{"formula": "monoclinic Zn5Ge", "sg": "C2/m, #12", "xc": "optB88-vdW", "density of states within about 0.2 eV of the Fermi energy [states/eV per atom]": 0.281}
{"formula": "Sr2FeAgO6", "sg": "R-3", "xc": "GGA-PBEsol", "density of states within about 0.2 eV of the Fermi energy [states/eV per atom]": 0.385, "near-E_F spin polarization [%]": -11.84, "maximum spin magnetic moment on a single atom [μB]": 2.378}